DFT results

tetragonal AgPdCaSi2 in I-4m2 was studied in MS2 (remark: doubtful: it includes the strain energy of another functional's geometry), where its formation energy equals -0.42 eV atom⁻¹.

Within r2SCAN meta-GGA, tetragonal ordered Zr0.5Ti0.5O2 in I-4m2 is found to have a lowest optical phonon frequency at Γ (imaginary shown as negative) of -153.6 1/cm, an average electronic part of the relative permittivity of 5.080, a n_∞ (orientational average) of 2.254 and an extraordinary minus ordinary refractive index of -0.129. When Zr0.5Ti0.5O2 (Pbcn) is measured, the refractive index is 2.2 (film, at 500 nm).

Within r2SCAN meta-GGA, rhombohedral RhIr in R-3m (remark: without LO-TO splitting) is found to have a maximum zone-center phonon frequency (no LO-TO splitting) of 221 1/cm.

Within DFT (PBEsol), orthorhombic Ag2GeTe3 in Imm2 is found to have a bulk modulus of 49 GPa.

Within PET-OMAD-S (machine-learned potential), rhombohedral Zn2Pb3S5 in R-3m is found to have a single-crystal elastic constant C44 of 30.99 GPa, a ν_H of 0.380, a polycrystalline longitudinal sound velocity of 3.616 km s⁻¹, a polycrystalline transverse sound velocity of 1.593 km s⁻¹ and an elastic Debye temperature θ_D of 193.2 K.

monoclinic MgAs2P2 in P2_1/c was studied in AM05, where its volume equals 21.4 A^3/atom.

trigonal InLiP in P-3m1 was studied in DFT (PBEsol), where its formation energy equals -0.42 eV atom⁻¹.

Within r2SCAN+rVV10, PbSnS2 in P21/m is found to have a lattice parameter a of 6.278 Å, a lattice parameter b of 4.117 Å, a cell length c of 8.324 Å, a calculated density of 6.483 g cm⁻³, an avg. NN distance r_NN of 2.649 Å and an angle between the a and c axes of the conventional cell of 111.8 °. Measurements on PbSnS2 (teallite, Pnma) find a density of 6.4 g/cm³.